Calculated properties

compound	space group	theory	remark	hole mass (harmonic mean over directions) [m_e]
trigonal AuScS2	P3m1	hybrid DFT (HSE06)	doubtful	0.437